Simulation summary

Compound  Symmetry  Case  measured  Functional  Result
trigonal ZnNaRbF6  P312, trigonal  -  -  r2SCAN  calculated density 3.042 g/cc; mean nearest-neighbour distance 2.022 Å; unit-cell parameter a 5.618 Å; average distance from the Zn site to its 6 nearest neighbors 1.879 Å
tetragonal GaCuMo4  I422, tetragonal  -  -  r2SCAN  calculated density 9.629 g/cc; mean nearest-neighbour distance 2.467 Å; unit-cell parameter a 5.982 Å; cell length c 4.983 Å; average distance from the Mo site to its 15 nearest neighbors 2.942 Å
tetragonal Al5CoHf  P4/mmm, tetragonal  -  -  r2SCAN  calculated density 5.606 g/cc; mean nearest-neighbour distance 2.544 Å; unit-cell parameter a 4.080 Å; cell length c 6.626 Å; average distance from the Co site to its 8 nearest neighbors 2.413 Å
hexagonal ZnCsP  P6_3/mmc, hexagonal  -  -  r2SCAN  calculated density 4.481 g/cc; mean nearest-neighbour distance 2.830 Å; unit-cell parameter a 4.096 Å; cell length c 11.69 Å; average distance from the Cs site to its 12 nearest neighbors 3.760 Å
CdMgS2  R3m  -  -  HSE06  calculated density 3.461 g/cc; mean nearest-neighbour distance 2.483 Å; unit-cell parameter a 4.085 Å; cell length c 40.00 Å; average distance from the Mg site to its 4 nearest neighbors 2.471 Å
trigonal Hf3C2P  P-3m1, trigonal  -  -  r2SCAN  calculated density 11.51 g/cc; mean nearest-neighbour distance 2.361 Å; unit-cell parameter a 3.383 Å; cell length c 8.598 Å; average distance from the P site to its 6 nearest neighbors 2.617 Å
tetragonal Mo4NiNb3  P4/mmm, tetragonal  -  -  r2SCAN  calculated density 9.462 g/cc; mean nearest-neighbour distance 2.708 Å; unit-cell parameter a 3.226 Å; cell length c 12.16 Å; average distance from the Ni site to its 8 nearest neighbors 2.621 Å
cubic ZnKF3  -  (001) in-plane biaxial strain of -1.5%  unstrained ZnKF3 (cubic perovskite, Pm-3m): density 4.024 g/cm³ (295 K, X-ray density)  r2SCAN  calculated density 4.112 g/cc; mean nearest-neighbour distance 2.171 Å; shortest bond length from Zn to its first coordination sphere 1.995 Å; largest Zn–ligand distance in the first coordination shell 2.049 Å; strain component in the direction normal to (001) 1.156 %
trigonal AgScSe2  P3m1, trigonal  -  AgScSe2 (orthorhombic, AgErSe2 type, P212121): density 5.33 g/cm³ (X-ray density)  HSE06  calculated density 5.381 g/cc; mean nearest-neighbour distance 2.641 Å; unit-cell parameter a 3.955 Å; cell length c 7.081 Å; average distance from the Se site to its first coordination shell 2.719 Å
tetragonal Rh2TaMg  P4/mmm, tetragonal  -  -  PBEsol  calculated density 11.12 g/cc; mean nearest-neighbour distance 2.701 Å; unit-cell parameter a 3.018 Å; cell length c 6.741 Å; average distance from the Ta site to its 12 nearest neighbors 2.795 Å
Ga4Se7S  P1  -  -  r2SCAN  calculated density 4.617 g/cc; mean nearest-neighbour distance 2.343 Å; unit-cell parameter a 6.638 Å; cell length b 7.544 Å; cell length c 7.744 Å; Se–neighbour distance averaged over the 2 closest atoms 2.416 Å
tetragonal Sn2CdCaP4  I-4, tetragonal  -  -  r2SCAN  calculated density 3.914 g/cc; mean nearest-neighbour distance 2.563 Å; unit-cell parameter a 6.202 Å; cell length c 11.33 Å; average distance from the Ca site to its 4 nearest neighbors 2.781 Å